Simulation summary

Within PBE0-D3(BJ)//ωB97X-D3(BJ), the gas-phase dissociative ionization e⁻ + AlMe(NMe3) → Al(NMe3)⁺ + CH3 + 2 e⁻ (remark: not checked against measurements) is found to have a thermochemical threshold energy at 0 K of 7.55 eV.
Within r²SCAN + Landauer transport, the θ-CuAl$_2$ (101)[010] symmetric tilt grain boundary with W replacing Al (areal solute density 4.34 atoms/nm²) (remark: this method missed its lab check on pure metals' clean boundaries; a lower structure of the clean boundary exists; may not be converged) is found to have a specific resistance added to the clean boundary's of 1.09 fΩ m², a specific resistance of 1.76 fΩ m², a mean electron reflection probability of 63.3 % and a Landauer conductance per area of 0.3590 ×10¹⁵ S/m².
a single Ni-for-Al substitution 4.2 Å deep in the Al/Ni-terminated NiAl(110) slab was studied in r²SCAN+rVV10 on rescaled rev-vdW-DF2 geometries (remark: the same calculation in rev-vdW-DF2 missed its lab check on pure metals), where its substitution energy (Ni taken from ferromagnetic solid Ni, Al returned to solid Al) equals 1.28 eV.
Within r²SCAN+rVV10, a (010)-cut slab of θ-Al$_2$O$_3$ (C2/m) with 12 cationic layers and vacuum on both sides (pristine surface, indexed using lattice parameters 11.8, 2.9 and 5.6 Å) (remark: this method missed its lab check) is found to have a change from the bulk in the spacing between cation layers 7 and 8 (counted from the face with the higher vacuum level) of 0.3 %, a change from the bulk in the spacing between cation layers 8 and 9 (counted from the face with the higher vacuum level) of -0.1 %, a change from the bulk in the spacing between cation layers 9 and 10 (counted from the face with the higher vacuum level) of 0.6 %, a change from the bulk in the spacing between cation layers 10 and 11 (counted from the face with the higher vacuum level) of 0.0 % and a change from the bulk in the spacing between cation layers 11 and 12 (counted from the face with the higher vacuum level) of 0.3 %.
Within DD-PBE0 on HSE06 geometries, a Ge interstitial (Ge$_{i}$) in diamond cubic Si [Fd$\bar{3}$m, #227] (charge +1, spin 1/2, about C3v symmetry, nucleus: Si with 4 Si at 2.35 to 2.36 Å, 4.51 Å from the atom with the most spin, mean of 3 alike) (remark: this charge is never the stable one; probably depends on the cell's size) is found to have a net spin on the atom (in its Voronoi cell) of 0.017 electrons.
The etch step XeF2(g) → F (on 3 Ta) + XeF (on 3 Ta) (XeF2 breaking its Xe-F bond) on adsorbate-free Ta(110) (lateral cell area of 1.23 nm²) was studied in r²SCAN+rVV10 (remark: not checked against measurements; no saddle was found), where its activation barrier (from the start of the path) equals 0.00 eV.
An In atom (bonded to 6 O at 2.08 to 2.26 Å) in low-density a-InGaZnO$_4$ (ρ = 5.24 g/cm³) (defect-free, melt-quenched sample 6) was studied in LAK on r²SCAN geometries (remark: such values missed their lab check, which had only other elements; a learned potential made the glass), where its quadrupole coupling C_Q of ¹¹⁵In equals -204 MHz.
Tetrakis(dimethylamido)hafnium adsorbed on a full inhibitor layer of ethanol (bound by EtOH + OH* → C2H5O* + H2O; 4.7 per nm²) on amorphous Ta2O5 with 4.7 OH per nm² (1.27 nm² cell) was studied in transition-state theory on HSE06-D3(BJ)//r²SCAN+rVV10 (remark: not checked against measurements; one patch of a glass that a learned potential made; the slab has a lower form; with estimated vibrations), where its log10 of the rate constant of molecular desorption in s⁻¹ (150 °C) equals 11.7.
O solute at the Σ5(210)[001] STGB in bcc Mo (0.89 nm² per solute atom) was studied in DFT-r2SCAN (remark: this method missed its lab check), where its segregation energy from an interstitial site in bulk Mo (negative if bound) (most stable site) equals -2.64 eV.
the gas-phase ion-pair formation e⁻ + RhMe3 → RhMe2⁺ + CH3⁻ + e⁻ was studied in B2GP-PLYP-D3(BJ)//ωB97X-D3(BJ) (remark: not checked against measurements; a ground state's spin is unsure), where its thermochemical threshold energy at 0 K equals 10.55 eV.
HNMe2 adsorbed on bare GaN(10-10) (coverage 1.01 × 10¹⁴ cm⁻², molecular state) was studied in HSE06-D3//r²SCAN+rVV10 (remark: not checked against measurements), where its adsorption energy (negative if bound) equals -2.01 eV.
Within PBEsol ΔSCF on r²SCAN+rVV10 geometries, an O atom (in CHO2; bonded to C, and to Hf of the surface; one of 2 alike) of reacted HCOOH (split into CHO2 (on Hf) and H (on O)) on bare ($\bar{1}$11) surface of monoclinic HfO$_2$ (adsorbate coverage of 0.76 per nm²) (remark: not checked against measurements; other products may be lower) is found to have a core-level O 1s binding-energy shift (relative to O bonded to C in gaseous HCOOH) of -1.21 eV.
Within PBE0-D3(BJ)//ωB97X-D3(BJ), the gas-phase oxidative addition Ni(CO)3 + HCl → NiHCl(CO)3 (remark: the same calculation in ωB97M-V missed its lab check on transition metals' reaction enthalpies) is found to have a reaction enthalpy at 298 K of 26.7 kJ/mol.
A C atom (in a molecule with no bond to the surface; bonded to 2 C; one of 2 alike) of intact adsorbed 3-hexyne on OH-terminated α-cristobalite SiO$_2$(101) bearing 4.9 single Si–OH groups per square nanometer (adsorbate coverage of 0.61 per nm²) was studied in PBEsol ΔSCF on r²SCAN+rVV10 geometries (remark: not checked against measurements), where its core-level C 1s binding-energy shift (relative to C bonded to 2 C in gaseous hexyne) equals 0.09 eV.
Within LC-ωPBE-D3(BJ)/SMD//B3LYP-D4, peracetic acid (PAA) oxidation of the Si–Si bond of the Si model cluster SiH(OH)$_2$–SiH$_3$ in aqueous solution (stepwise oxidation mechanism, 3 additional explicit waters, etchant concentration 1 mol/L) (remark: this method missed its lab check) is found to have a Gibbs energy of the reactant complex relative to the separated reactants (25 °C) of 19.0 kJ/mol, a Gibbs energy of the intermediate relative to the separated reactants (adduct, 25 °C) of 83.1 kJ/mol, a Gibbs energy of the second transition state relative to the separated reactants (Si-O forms, Si-Si breaks, O-O breaks and H transfer, 25 °C) of 85.2 kJ/mol and a Gibbs energy of the product complex relative to the separated reactants (25 °C) of -534.0 kJ/mol.
Within PBEsol on r²SCAN geometries, substitutional Li on the Si site (Li$_{Si}$) in TaSi$_2$ [P6$_2$22, #180] (remark: not checked against measurements) is found to have a solution energy (against bulk Li and bulk Si) of 1.06 eV.